With B2GP-PLYP-D3(BJ)//ωB97X-D3(BJ), we obtain for the gas-phase dissociation GeEtCl2 → GeEtCl + Cl (remark: not checked against measurements) a bond dissociation energy (BDE) at 0 K of 2.68 eV.
Calculations on the dissociation of gaseous Co(CO)2(NO)(N2) into Co(CO)(NO)(N2) and CO with PBE0-D3(BJ)//ωB97X-D3(BJ) (remark: not checked against measurements) yield a bond dissociation energy (BDE) at 0 K of 1.37 eV.
With ωB97M-V//ωB97X-D3(BJ), we obtain for the gas-phase dissociation GeCl2(OH2) → GeCl(OH2) + Cl (remark: not checked against measurements) a bond dissociation energy (BDE) at 0 K of 4.20 eV.
With B2GP-PLYP-D3(BJ)//ωB97X-D3(BJ), we obtain for the gas-phase dissociation SnH(vinyl) → Sn(vinyl) + H (remark: not checked against measurements) a bond dissociation energy (BDE) at 0 K of 2.53 eV.
With PBE0-D3(BJ)//ωB97X-D3(BJ), we obtain for the gas-phase dissociation SiH3(dmae) → SiH3 + dmae (dmae: 2-dimethylaminoethoxo) (remark: not checked against measurements) a bond dissociation energy (BDE) at 0 K of 4.39 eV.
With r2SCAN-D4//ωB97X-D3(BJ), we obtain for the removal of one hydrogen atom from an isolated HSO2 molecule to leave SO2 (remark: not checked against measurements) a bond dissociation energy (BDE) at 0 K of 1.01 eV.
With B2GP-PLYP-D3(BJ)//ωB97X-D3(BJ), we obtain for the gas-phase dissociation Ta(NtBu)F2 → TaF2 + NtBu (remark: not checked against measurements; a ground state's spin is unsure) a bond dissociation energy (BDE) at 0 K of 6.25 eV.
Calculations on the removal of one oxygen atom from an isolated CH2FO molecule to leave CH2F (parent molecule: fluoromethoxy radical) with B2GP-PLYP-D3(BJ)//ωB97X-D3(BJ) (remark: not checked against measurements) yield a bond dissociation energy (BDE) at 0 K of 4.23 eV.
Calculations on the gas-phase dissociation Al(iPr) → Al + iPr with PBE0-D3(BJ)//ωB97X-D3(BJ) (remark: not checked against measurements) yield a bond dissociation energy (BDE) at 0 K of 2.41 eV.
Calculations on the gas-phase dissociation SiH2(NMe3) → SiH2 + NMe3 with PBE0-D3(BJ)//ωB97X-D3(BJ) (remark: not checked against measurements) yield a bond dissociation energy (BDE) at 0 K of 1.46 eV.
With ωB97M-V//ωB97X-D3(BJ), we obtain for the removal of one chlorine atom from an isolated Al(CF3)Cl2 molecule to leave Al(CF3)Cl (remark: not checked against measurements) a bond dissociation energy (BDE) at 0 K of 5.05 eV.
Calculations on the removal of one fluorine atom from an isolated WF5Cl molecule to leave WF4Cl with r2SCAN-D4//ωB97X-D3(BJ) (remark: not checked against measurements) yield a bond dissociation energy (BDE) at 0 K of 5.05 eV.
With ωB97M-V//ωB97X-D3(BJ), we obtain for the removal of one iodine atom from an isolated CFClBrI molecule to leave CFClBr (remark: not checked against measurements) a bond dissociation energy (BDE) at 0 K of 1.82 eV.
With r2SCAN-D4//ωB97X-D3(BJ), we obtain for the gas-phase dissociation P(OEt)3 → P(OEt)2 + OEt (remark: not checked against measurements; a structure keeps a stray imaginary mode) a bond dissociation energy (BDE) at 0 K of 3.63 eV.
Calculations on the removal of one hydrogen atom from an isolated GeHF3 molecule to leave GeF3 with ωB97M-V//ωB97X-D3(BJ) (remark: not checked against measurements) yield a bond dissociation energy (BDE) at 0 K of 3.57 eV.
With r2SCAN-D4//ωB97X-D3(BJ), we obtain for the gas-phase dissociation WCl5(OEt) → WCl5 + OEt (remark: not checked against measurements; a structure keeps a stray imaginary mode) a bond dissociation energy (BDE) at 0 K of 2.95 eV.